Simulation summary

[PET-OMat-S (machine-learned potential)] GaFeV2 [Ama2, No. 40]: lowest Γ-point phonon frequency excluding acoustic modes (imaginary reported as negative) = 122.2 cm-1
[DFT-PBEsol] SnAg2S2Se [Cmc21, No. 36]: lowest Γ-point phonon frequency excluding acoustic modes (imaginary reported as negative) = 25.30 cm-1
[Stillinger-Weber (force field)] Hg2CdSTe2 [Imm2, No. 44]: lowest Γ-point phonon frequency excluding acoustic modes (imaginary reported as negative) = 47.99 cm-1
[DFT-PBEsol] ordered GeS0.5Se0.25Te0.25 [P21/m, No. 11]: lowest Γ-point phonon frequency excluding acoustic modes (imaginary reported as negative) = -72.23 cm-1
[DFT-PBEsol] Ag2NiGaF8 [Cmmm]: lowest Γ-point phonon frequency excluding acoustic modes (imaginary reported as negative) = 30.37 cm-1
[DFT-PBEsol] GaCdAgTe3 [Cm, No. 8]: lowest Γ-point phonon frequency excluding acoustic modes (imaginary reported as negative) = 28.00 cm-1
[DFT-PBEsol] Ga2CuBa [Cmcm, No. 63]: lowest Γ-point phonon frequency excluding acoustic modes (imaginary reported as negative) = 56.05 cm-1
[DFT-PBEsol] In3Ti [I4/mmm, No. 139]: lowest Γ-point phonon frequency excluding acoustic modes (imaginary reported as negative) = 82.73 cm-1
[PET-OMat-S (machine-learned potential)] Tl2YNaCl6 [R-3, No. 148]: lowest Γ-point phonon frequency excluding acoustic modes (imaginary reported as negative) = 25.52 cm-1
[MACE-MPA-0 (machine-learned potential)] Ga2Pt2Ba [P4/nmm, No. 129]: lowest Γ-point phonon frequency excluding acoustic modes (imaginary reported as negative) = 37.39 cm-1
[PET-MAD-S 1.6 (machine-learned potential)] SrMg2Cu2Sn2 [R-3m]: lowest Γ-point phonon frequency excluding acoustic modes (imaginary reported as negative) = 51.71 cm-1
[PET-OMAD-S (machine-learned potential)] Nb3Hf2C2N3 [C2/m, No. 12]: lowest Γ-point phonon frequency excluding acoustic modes (imaginary reported as negative) = 101.4 cm-1
[SevenNet-l3i5 (machine-learned potential)] MnTlCs2Cl6 [Fm-3m, No. 225]: lowest Γ-point phonon frequency excluding acoustic modes (imaginary reported as negative) = 15.11 cm-1
[PET-OMat-S (machine-learned potential)] Ti3Hf2CN4 [I4mm, No. 107]: lowest Γ-point phonon frequency excluding acoustic modes (imaginary reported as negative) = 103.9 cm-1
[DFT-PBEsol] SnRbTe2S [P-1, No. 2]: lowest Γ-point phonon frequency excluding acoustic modes (imaginary reported as negative) = 29.27 cm-1
[DFT-PBEsol] Ga3RhSc3Si2 [P-62m, No. 189]: lowest Γ-point phonon frequency excluding acoustic modes (imaginary reported as negative) = 138.6 cm-1
[DFT-PBEsol] Ga5N2As2Sb [R3m, No. 160]: lowest Γ-point phonon frequency excluding acoustic modes (imaginary reported as negative) = 35.14 cm-1
[DFT-PBEsol] Sr2MgZn [R3m]: lowest Γ-point phonon frequency excluding acoustic modes (imaginary reported as negative) = 70.74 cm-1
[DFT-PBEsol] PbInBa2P [P21/m, No. 11]: lowest Γ-point phonon frequency excluding acoustic modes (imaginary reported as negative) = 26.90 cm-1
[PET-OMat-S (machine-learned potential)] InPt2Sc3 [P4/mmm, No. 123]: lowest Γ-point phonon frequency excluding acoustic modes (imaginary reported as negative) = 48.92 cm-1
[DFT-PBEsol] CuAuYMg [F-43m, No. 216]: lowest Γ-point phonon frequency excluding acoustic modes (imaginary reported as negative) = 71.07 cm-1
[DFT-PBEsol] Zr2HfN [Cmc21, No. 36]: lowest Γ-point phonon frequency excluding acoustic modes (imaginary reported as negative) = 79.68 cm-1
[MACE-MPA-0 (machine-learned potential)] Sc5PtNi4 [P4/mmm]: lowest Γ-point phonon frequency excluding acoustic modes (imaginary reported as negative) = 47.51 cm-1
[SevenNet-0 (machine-learned potential)] Zr3C2O [C2/m, No. 12]: lowest Γ-point phonon frequency excluding acoustic modes (imaginary reported as negative) = 143.9 cm-1
[MACE-MPA-0 (machine-learned potential)] Co5Pt4 [I4/mmm]: lowest Γ-point phonon frequency excluding acoustic modes (imaginary reported as negative) = 82.04 cm-1
[PET-MAD-S 1.6 (machine-learned potential)] AuPdSrSi2 [I-4m2, No. 119]: lowest Γ-point phonon frequency excluding acoustic modes (imaginary reported as negative) = 72.29 cm-1
[SevenNet-l3i5 (machine-learned potential)] Pt2Sc3 [P-3m1, No. 164]: lowest Γ-point phonon frequency excluding acoustic modes (imaginary reported as negative) = 51.20 cm-1
[SevenNet-l3i5 (machine-learned potential)] In2Ti6O [Fm-3m, No. 225]: lowest Γ-point phonon frequency excluding acoustic modes (imaginary reported as negative) = 104.2 cm-1
[DFT-PBEsol] Mn3Si4 [I4/mmm, No. 139]: lowest Γ-point phonon frequency excluding acoustic modes (imaginary reported as negative) = 87.26 cm-1
[DFT-PBEsol] Pd2ZrBaSb2 [P-3m1, No. 164]: lowest Γ-point phonon frequency excluding acoustic modes (imaginary reported as negative) = 17.01 cm-1
[DFT-PBEsol] CaNaP [F-43m, No. 216]: lowest Γ-point phonon frequency excluding acoustic modes (imaginary reported as negative) = 201.3 cm-1
[DFT-PBEsol] BiSnCuTe3 [P21/m, No. 11]: lowest Γ-point phonon frequency excluding acoustic modes (imaginary reported as negative) = 21.86 cm-1